Simulation summary

TaIr3Ga2 (No. 123) (at 5 GPa) was studied in r2SCAN+rVV10, where its volume equals 14 Å³/atom.